Simulation summary

formula	symmetry	system	theory	remark	result
B₃N₂P	Imm2	-	PET-OMat-S+D3(BJ) (machine-learned potential)	-	mean atomic volume 7.6 Å3/atom
AcH₂(111) surface	Fm-3m	13.5 Å film	r²SCAN+rVV10	doubtful: it includes the strain energy of another functional's geometry	surface energy γ 0.76 J m-2
CaCu5-type Cu₅La	-	Hf-for-La substitution (HfLa), 16.7% Hf	DFT-r2SCAN	-	density of states N(E) averaged over approximately EF ± 0.4 eV 0.564 states/eV per atom
InGaAsSb	R3m	Hg substituting for In, 1 in 7	SevenNet-0 (machine-learned potential)	-	substitutional energy 0.61 eV